First-principles data

[DFT (PBEsol)] IrRuLaP₂(100) surface in P4/nmm, 4.2-Å-thick slab: workfunction = 3.80 eV
[HSE06 hybrid DFT] GaCuSTe(010) surface in Cc, 8.0-Å-thick slab: ionization potential (IP) = 5.80 eV
[HSE06 hybrid DFT] Pt₃SnSe₈ in C2/m, Fᵢ×, supercell size: 24 atoms, reference: pure elements (remark: doubtful: it includes the strain energy of another functional's geometry): ΔE_f = -0.78 eV
[DFT (PBEsol)] Sn₂CeLi(001) surface in Cmcm, 9.0-Å-thick slab: net magnetic moment μ = 0.20 μ_B/atom
[DFT (PBEsol)] Ir2ZnAl in P4/mmm, Mn substituting for Ir, 1 in 16: substitution energy E_sub = 0.76 eV
[DFT-LDA] stannite-type HgCu₂SiTe₄, Zn_Hg, 1 out of 5: calculated gap between the highest occupied and lowest unoccupied levels = 0.098 eV
[r2SCAN+rVV10] rhombohedral trinickel disulphide (remark: doubtful: it includes the strain energy of another functional's geometry): ΔE_f = -0.50 eV atom⁻¹; vs measured: formation enthalpy -51.6 kcal/mol, or -0.448 eV/atom (298 K)
[r2SCAN meta-GGA] RuAl2 in Fddd, V substituting for Ru, 1 in 8: a-axis length = 4.733 Å, b-axis length = 8.017 Å, unit cell dimension c = 8.810 Å, average distance from the dopant site to its 10 nearest neighbors = 2.679 Å, ΔV_atom/V_atom = 1.340 %